Simulation summary

Crystal, Symmetry, Functional, Result
SnP4O11, "Cmce, #64", DFT (r2SCAN), average partial charge on tin by Bader partitioning 1.68 e; average partial charge on phosphorus by Bader partitioning 3.86 e; average partial charge on oxygen by Bader partitioning -1.56 e
SrCuSn3, "Cmcm, #63", DFT (r2SCAN), average partial charge on strontium by Bader partitioning 1.37 e; average partial charge on copper by Bader partitioning -0.38 e; average partial charge on tin by Bader partitioning -0.33 e
GaSnBr3, R3c, r2SCAN+rVV10, average partial charge on gallium by Bader partitioning 0.68 e; average partial charge on tin by Bader partitioning 1.18 e; average partial charge on bromine by Bader partitioning -0.62 e
SrInSi, "P6_3/mmc, #194", DFT (r2SCAN), average partial charge on strontium by Bader partitioning 1.36 e; average partial charge on indium by Bader partitioning -0.32 e; average partial charge on silicon by Bader partitioning -1.05 e
NaTlMgBr6, "P-31c, #163", r2SCAN+rVV10, average partial charge on sodium by Bader partitioning 0.88 e; average partial charge on thallium by Bader partitioning 1.18 e; average partial charge on magnesium by Bader partitioning 1.71 e; average partial charge on bromine by Bader partitioning -0.63 e
La2NiPt3In2, "P3m1, #156", DFT (r2SCAN), average partial charge on lanthanum by Bader partitioning 1.59 e; average partial charge on nickel by Bader partitioning -0.37 e; average partial charge on platinum by Bader partitioning -1.23 e; average partial charge on indium by Bader partitioning 0.43 e
ScZrPdCu, "F-43m, #216", DFT (r2SCAN), average partial charge on scandium by Bader partitioning 1.57 e; average partial charge on zirconium by Bader partitioning 1.46 e; average partial charge on palladium by Bader partitioning -1.86 e; average partial charge on copper by Bader partitioning -1.17 e
Ir2ZnSi, "Cmcm, #63", DFT (r2SCAN), average partial charge on iridium by Bader partitioning -1.07 e; average partial charge on zinc by Bader partitioning 0.62 e; average partial charge on silicon by Bader partitioning 1.51 e
NaLi2BeF6, C2/c, DFT (r2SCAN), average partial charge on sodium by Bader partitioning 0.91 e; average partial charge on lithium by Bader partitioning 0.92 e; average partial charge on beryllium by Bader partitioning 1.78 e; average partial charge on fluorine by Bader partitioning -0.75 e
Ti3MoMn4, P4/mmm, DFT (r2SCAN), average partial charge on titanium by Bader partitioning 1.16 e; average partial charge on molybdenum by Bader partitioning 0.08 e; average partial charge on manganese by Bader partitioning -0.89 e
La2AgGa3, "P3m1, #156", DFT (r2SCAN), average partial charge on lanthanum by Bader partitioning 1.44 e; average partial charge on silver by Bader partitioning -0.87 e; average partial charge on gallium by Bader partitioning -0.67 e
Zn2In3Ga7, "P2/m, #10", DFT (r2SCAN), average partial charge on zinc by Bader partitioning -0.10 e; average partial charge on indium by Bader partitioning 0.26 e; average partial charge on gallium by Bader partitioning -0.08 e
Na2CeSbS4, "P2/m, #10", DFT (r2SCAN), average partial charge on sodium by Bader partitioning 0.87 e; average partial charge on cerium by Bader partitioning 1.86 e; average partial charge on antimony by Bader partitioning 1.30 e; average partial charge on sulfur by Bader partitioning -1.22 e
Li3Sr2Br7, Cmc21, r2SCAN+rVV10, average partial charge on lithium by Bader partitioning 0.91 e; average partial charge on strontium by Bader partitioning 1.60 e; average partial charge on bromine by Bader partitioning -0.85 e
Ni5Ge3, "C2/c, #15", DFT (r2SCAN), average partial charge on nickel by Bader partitioning -0.11 e; average partial charge on germanium by Bader partitioning 0.18 e
Y6Au2S, "P2_1/c, #14", DFT (r2SCAN), average partial charge on yttrium by Bader partitioning 1.24 e; average partial charge on gold by Bader partitioning -2.84 e; average partial charge on sulfur by Bader partitioning -1.76 e
LaScPt2Si2, "P-3m1, #164", DFT (r2SCAN), average partial charge on lanthanum by Bader partitioning 1.66 e; average partial charge on scandium by Bader partitioning 1.64 e; average partial charge on platinum by Bader partitioning -1.71 e; average partial charge on silicon by Bader partitioning 0.06 e
Sr2Ca6Mg, "C2/m, #12", DFT (r2SCAN), average partial charge on strontium by Bader partitioning 0.93 e; average partial charge on calcium by Bader partitioning 0.02 e; average partial charge on magnesium by Bader partitioning -1.96 e
C6H6NO6PZn, "P2_1/m, #11", r2SCAN+rVV10, average partial charge on nitrogen by Bader partitioning -1.32 e; average partial charge on hydrogen by Bader partitioning 0.38 e; average partial charge on zinc by Bader partitioning 1.43 e; average partial charge on carbon by Bader partitioning 0.36 e; average partial charge on phosphorus by Bader partitioning 3.70 e; average partial charge on oxygen by Bader partitioning -1.38 e
Ta3Nb2Ru, "Imma, #74", DFT (r2SCAN), average partial charge on tantalum by Bader partitioning 0.37 e; average partial charge on niobium by Bader partitioning 0.14 e; average partial charge on ruthenium by Bader partitioning -1.40 e
Cs2AgHgF6, "I4/mmm, #139", DFT (r2SCAN), average partial charge on cesium by Bader partitioning 0.93 e; average partial charge on silver by Bader partitioning 1.22 e; average partial charge on mercury by Bader partitioning 1.30 e; average partial charge on fluorine by Bader partitioning -0.73 e
Gd3Pt2Tl3, "P-62m, #189", DFT (r2SCAN), average partial charge on gadolinium by Bader partitioning 1.57 e; average partial charge on platinum by Bader partitioning -1.56 e; average partial charge on thallium by Bader partitioning -0.53 e
In6AsO12, "R-3, #148", DFT (r2SCAN), average partial charge on indium by Bader partitioning 2.00 e; average partial charge on arsenic by Bader partitioning 2.86 e; average partial charge on oxygen by Bader partitioning -1.24 e
LaMo2O7F, "P2/c, #13", DFT (r2SCAN), average partial charge on lanthanum by Bader partitioning 2.35 e; average partial charge on molybdenum by Bader partitioning 2.79 e; average partial charge on oxygen by Bader partitioning -1.02 e; average partial charge on fluorine by Bader partitioning -0.78 e